HSE06 with spin-orbit coupling where it matters, at 300 K gives YbTe (space group Fm-3m) a HSE06 hole DOS mass of 1.70 m_e.